HSE06 on r²SCAN geometries predicts that an O atom (bonded to 1 In and 2 Ga; 1.62 Å from the defect) at an O vacancy (charge +2; the missing O was bonded to 2 In and 1 Ga; nearest metals Ga at 1.9 Å, In at 2.4 Å, In at 2.6 Å, Ga at 3.5 Å and Ga at 3.5 Å) in a-InGaZnO<sub>4</sub> (cooling rate 270 K/ps) (remark: such values missed their lab check; a learned potential made the glass) has a ¹⁷O QCC (C_Q) of 4.41 MHz.
DFT (r2SCAN) predicts that an O atom (bonded to 2 Ga; to 1 In and 2 Ga without the defect; 2.70 Å from the defect) at an O vacancy (charge 0; the missing O was bonded to 1 In and 2 Ga; nearest metals In at 1.6 Å, Ga at 1.7 Å, Ga at 2.1 Å, Ga at 3.5 Å and Ga at 3.7 Å) in a-InGaZnO (In:Ga:Zn = 1:2:1) (remark: such values missed their lab check; a learned potential made the glass; the sign means little, as η is near 1) has a ¹⁷O QCC (C_Q) of -4.76 MHz and a quadrupolar asymmetry of 0.92.
HSE06 on r²SCAN geometries predicts that an O atom (bonded to 4 Zn; 2.64 Å from the defect) at interstitial H (charge -1; as H on metal; nearest metals Zn at 1.6 Å, Zn at 1.8 Å, Zn at 1.8 Å, Zn at 2.5 Å and Zn at 3.3 Å) in amorphous indium-zinc oxide (1:3 In:Zn) (remark: such values missed their lab check; a learned potential made the glass; usually not the lowest form at this charge) has a ¹⁷O QCC (C_Q) of 0.79 MHz.
DFT (r2SCAN) predicts that an O atom (bonded to 2 In and 1 Ga at 1.84 to 2.12 Å) in amorphous indium-gallium oxide (1:1 In:Ga) (pristine, quenched model 3) (remark: such values missed their lab check; a learned potential made the glass) has a ¹⁷O QCC (C_Q) of 3.75 MHz and a quadrupolar asymmetry of 0.14.